DFT results

We ran r2SCAN-L on MoB2 (P6_3/mmc) and found that its calculated energy band gap is 0.0 eV. In the lab, MoB2 (phase not stated) shows a band gap of 0 eV (a metal, no gap).
We ran r2SCAN on GaAl5SbAs5 (P3m1) and found that its lowest Γ-point phonon frequency excluding acoustic modes (imaginary reported as negative) is 40.76 cm⁻¹.
When Hf2ZrS6 (Cm) is calculated with HSE06, the calculated energy band gap is 1.7 eV.
We ran optB88-vdW on Cs2ThBr2Cl3I (Fmm2) (remark: doubtful: it includes the strain energy of another functional's geometry) and found that its alloy formation enthalpy from the I4mm parent compounds Cs2ThBr5I and Cs2ThCl5I is 2.147 meV/atom.
We ran MACE-MPA-0 (machine-learned potential) on In3PTe2 (I4/mmm) (remark: doubtful: it relaxed to a cell whose proportions differ from the given one's by over 8%) and found that its B0 is 37 GPa.
We ran PET-OMat-S (machine-learned potential) on BiHfZn (P4/nmm) and found that its lowest Γ-point phonon frequency excluding acoustic modes (imaginary reported as negative) is 55.03 cm⁻¹.
When PbCs2Cl2At2 (I4/mmm) (+2% axial strain in the [110] direction) is calculated with PBEsol, the E(ε) − E(0) is 1.108 meV/atom and the uniaxial stress (tension positive) is 0.404 GPa.
We ran HSE12s+SOC on GaCuAuLa (R3m) and found that its mean atomic volume is 21 A^3/atom.
We ran HSE06 on Ga2ZrLuLa (F222) and found that its calculated energy band gap is 0.0 eV.
When Mg3BeSe4 (I-42m) is calculated with LAK (remark: doubtful: it includes the strain energy of another functional's geometry), the enthalpy of formation is -1.2 eV per atom.
When Al3GaP3Sb (P3m1) is calculated with GFN1-xTB (tight binding), the C44 is 17.55 GPa, the νH is 0.332, the estimated Vickers hardness (empirical correlation) is 4.005 GPa, the aggregate compressional wave velocity VP is 5.594 km/s, the transverse sound velocity vt of the polycrystalline aggregate is 2.804 km/s and the Debye temperature from elastic constants is 331.8 K.
When K2YBiS4 (P2/m) (+1.5% uniaxial strain along [100]) is calculated with PBEsol, the lowest Γ-point phonon frequency excluding acoustic modes (imaginary reported as negative) is 60.33 cm⁻¹.
We ran r2SCAN on CdMgSe2 (Pmmn) and found that its highest zone-center phonon frequency of the computed cell is 223.8 cm⁻¹.
We ran HSE06 on MoWNb2 (C2/m) and found that its enthalpy of formation is -0.1 eV per atom.
When AuRbCs3I2Cl (Pm) is calculated with SevenNet-l3i5 (machine-learned potential), the enthalpy of formation is -1.4 eV per atom.
We ran PBEsol on GeC (P-6m2) (-1% biaxial strain in the (0001) plane) and found that its E(ε) − E(0) is 3.872 meV/atom and its average in-plane stress (tensile positive) is -4.989 GPa.
We ran HSE06 on Al2BAs3 (I-4m2) (using the Al2BP3 cell parameters) and found that its calculated energy band gap is 1.2 eV.
We ran PBEsol on Cr3N (P6_322) ((0001) in-plane biaxial strain of -1.5%) and found that its mean atomic volume is 10 A^3/atom.
When PbMg4Se5 (Imm2) is calculated with r2SCAN, the static εr is 8.
We ran PBEsol on ZnCo2Sc3 (P4/mmm) and found that its density of states within about 0.4 eV of the Fermi energy is 0.619 states/eV per atom and its spin polarization ratio near the Fermi energy is 5.18 %.
When Cu3Sc (Fm-3m) is calculated with r2SCAN, the mean atomic volume is 14 A^3/atom.
When PbCuAsO4 (P-1) ((001) in-plane biaxial strain of +1.5%) is calculated with r2SCAN, the static εr is 14.
When GaZnBa (P4/nmm) is calculated with r2SCAN, the modulus of rigidity (Hill average) is 16.29 GPa, the Hill-averaged Young's modulus is 40.15 GPa, the C11 is 70.55 GPa, the C12 is 6.85 GPa, the C13 is 17.26 GPa and the C33 is 24.16 GPa.
When ZnMoNbTi (P4mm) is calculated with LDA, the lowest Γ-point phonon frequency excluding acoustic modes (imaginary reported as negative) is 152.5 cm⁻¹.